Calculated properties

With PBE, we obtain for the (112̄0) surface plane of K₄P₂Zn (No. 166) (film 14.2 angstroms in thickness) a surface energy per unit area of 0.30 J m-2.
With LDA, we obtain for neutral tellurium on the sulfur site (next to 2 Bi and 4 Sc) in a sheet of BiSScSeTe (20-atom simulation cell, with respect to the elemental phases) a formation energy of 1.29 eV.